DFT results

Calculations on the band of the Hf-O stretch of O bonded to B and Hf (one mode per cell) at the reacting site after the step B-O-H* + HfCl4 → B-O-HfCl3* + HCl (earlier: BCl3 binds at O-H and loses Cl as HCl, then H2O replaces the grafted group's Cl with OH, releasing HCl (twice)) on α-cristobalite SiO2(101) with a single-silanol density of 4.9 nm⁻² (1.6 nm² cell) with DFT-PBEsol (remark: not checked against measurements; the product may have lower forms; less sure, as it couples to atoms that were held; rough, from few k-points) yield an infrared intensity per cell, sum of the two in-plane polarizations of 38 km/mol.